Simulation summary

SnC5Si2 [I-4, no. 82] | r2SCAN meta-GGA | volume 10.3 Å³ per atom
Cd2Zn [C2/m, no. 12], at the lattice parameters of Au2Zn | mTASK | density of states within about 0.2 eV of the Fermi level 0.255 states/eV per atom | mean Fermi velocity 14.93 10⁵ m/s
hcp Al [P63/mmc, no. 194] | r2SCAN-L | density of states within about 0.2 eV of the Fermi level 0.406 states/eV per atom | mean Fermi velocity 14.54 10⁵ m/s
Zr2TiAu [P4/mmm], -1.6% biaxial strain in the (100) plane | r2SCAN meta-GGA | lattice constant c 7.952 Å | density 8.994 g/cm³ | mean distance to the nearest neighbour 2.982 Å | shortest distance from Au to its first shell of neighbours 2.978 Å | longest distance from Au to its first shell of neighbours 3.202 Å | strain normal to the (100) plane 1.627 %
Ti2Sn2TeS3Se4 [P1] | r2SCAN meta-GGA | volume 30.3 Å³ per atom
Sc3SbSe2 [Immm, no. 71], 0.5 GPa | r2SCAN meta-GGA | lowest optical phonon at the zone centre (negative if imaginary) 76.98 cm⁻¹
LiIrSe2 [R-3m, no. 166], under biaxial strain of -3% in the (11-20) plane | PET-OMAD-S (machine-learned potential) | volume 17.2 Å³ per atom
stannite Cu2ZnSnS4 | AM05 | energy relative to the I-4 structure 2.74 meV/atom
Ti4WCo5 [P4/mmm, no. 123] | MS-B86bl (remark: doubtful) | net magnetic moment 0.49 μB per atom
HfMnAu4 [P4/mmm, no. 123], 4 GPa | HSE06 hybrid DFT | theoretical band gap 0.00 eV
ordered Ba0.5Sr0.5Ga2O4 [F-43m, no. 216] | SevenNet-l3i5 (machine-learned potential) | bulk modulus 129 GPa
Mg5Au3 [Cmmm, no. 65] | HSE06 hybrid DFT | formation energy -0.48 eV per atom